Simulation summary

crystal	system	method	remark	electron-impact ionization rate coefficient (Maxwellian electrons, kT = 2 eV) [m³/s]	electron-impact ionization rate coefficient (Maxwellian electrons, kT = 3 eV) [m³/s]	electron-impact ionization rate coefficient (Maxwellian electrons, kT = 5 eV) [m³/s]	electron-impact ionization rate coefficient (Maxwellian electrons, kT = 10 eV) [m³/s]
gaseous S(NEt2)2	name: bis(diethylamido)sulfur	binary-encounter-Bethe (BEB) theory on Hartree-Fock orbitals with an ωB97M-V threshold	not checked against measurements	8e-16	5.8e-15	3.6e-14	1.9e-13